When LiGaGe2N4 in P21 is calculated with DFT-r2SCAN, the magnetic moment is 0.00 μB/atom. When RuI2F4 in P-1 is calculated with r²SCAN+rVV10, the magnetic moment is 0.00 μB/atom.